DFT results

According to r²SCAN+U, hexagonal Cr₉Fe₃SrO₁₉ in P6₃/mmc has a formation energy of -2.30 eV atom⁻¹. At the r2SCAN level, orthorhombic AuRh₅Ti₆ in Immm shows a formation energy of -0.71 eV atom⁻¹. At the r2SCAN level, orthorhombic FePuH₅ in Immm shows a formation energy of -0.27 eV atom⁻¹. At the r2SCAN level, hexagonal AlAuY in P6̄2m shows a formation energy of -0.87 eV atom⁻¹.